Simulation summary

AuAlTe2 (Ibam) by r2SCAN+SOC → undoped conductivity over relaxation time (a, 600 K) 0.00010 ×10¹⁸ per Ω m s, undoped conductivity over relaxation time (a, 900 K) 0.0053 ×10¹⁸ per Ω m s, undoped conductivity over relaxation time (b, 600 K) 9.6e-05 ×10¹⁸ per Ω m s, undoped conductivity over relaxation time (b, 900 K) 0.0047 ×10¹⁸ per Ω m s, undoped conductivity over relaxation time (c, 600 K) 0.00020 ×10¹⁸ per Ω m s, undoped conductivity over relaxation time (c, 900 K) 0.0098 ×10¹⁸ per Ω m s
MgGaAlS4 (I-4) by r²SCAN → largest longitudinal e 0.25 C/m², largest longitudinal d 3.9 pC/N, largest shear d 10.2 pC/N, size of hydrostatic d 0.0 pC/N, largest longitudinal g 59.0 mV m/N, largest thickness coupling k2 1.1 %
Gd4Hf3O12 (P-1) by r²SCAN → rms displacement at 298 K (O, a) 0.074 Å, rms displacement at 298 K (O, b) 0.075 Å, rms displacement at 298 K (O, c) 0.080 Å
La1 O6 Sb1 Ti1 (P312, #149) by r²SCAN → strongest Raman line 680 cm-1, strongest Raman line percent of area 40, strongest Raman line efficiency 300 ×10⁻⁹ per cm per sr, total Raman efficiency 760 ×10⁻⁹ per cm per sr, mean electronic permittivity 4.24